Simulation summary

Within PBE, the (0001) surface of AlP (R-3m) (19.7 Å film) is found to have a mean nearest-neighbour distance of 2.342 Å, a vertical distance between the film's topmost and bottommost nuclei of 17.24 Å and a shortest interatomic distance of 2.249 Å.
Within PBEsol, the (010) surface of SSeZn2 (Cm) (3.9 Å thick film) is found to have a mean nearest-neighbour distance of 2.275 Å, a vertical distance between the film's topmost and bottommost nuclei of 2.587 Å and a shortest interatomic distance of 2.236 Å.